When yttrium boride (YB6) in Pm-3m is calculated with MACE-MPA-0 (machine-learned potential), the formation energy per atom is -0.42 eV/atom.
When 1T-TiTe2 is calculated with rev-vdW-DF2, the formation energy per atom is -0.72 eV/atom. Experimentally, it has a formation enthalpy of -50.9 kcal/mol, or -0.736 eV/atom.
When tungsten chromium oxide (W3CrO12) in Pmmm is calculated with PBE, the formation energy per atom is -1.88 eV/atom.
When Sn5C4Ge in R3m is calculated with revTPSS (remark: doubtful: it includes the strain energy of another functional's geometry), the formation energy per atom is 0.69 eV/atom.
We ran LDA on Mn2SeSO8 in Amm2 (remark: doubtful: it includes the strain energy of another functional's geometry) and found that its formation energy per atom is -1.36 eV/atom.
When In6P5As in Cm is calculated with MACE-MPA-0 (machine-learned potential), the formation energy per atom is -0.12 eV/atom.
We ran PET-MAD-S 1.6+D3(BJ) (machine-learned potential) on Zn6STe5 in Cm and found that its formation energy per atom is -0.61 eV/atom.
We ran PBEsol on mercury barium iron oxide (HgBa2FeO4) in P4/mmm and found that its formation energy per atom is -1.85 eV/atom.
When In5Sc3N8 in P222 is calculated with SevenNet-l3i5 (machine-learned potential), the formation energy per atom is -0.57 eV/atom.
We ran r2SCAN on Mg7S6Se in Imm2 and found that its formation energy per atom is -1.62 eV/atom.
When the Mg-Co-Au compound MgCoAu in Amm2 is calculated with PBE, the formation energy per atom is -0.04 eV/atom.
When tin oxide (SnO) in P6_3mc is calculated with SevenNet-0 (machine-learned potential) (remark: doubtful: it includes the strain energy of another functional's geometry), the formation energy per atom is -0.91 eV/atom. In experiments on SnO (tetragonal, P4/nmm), the formation enthalpy is -286 kJ/mol, or -1.48 eV/atom.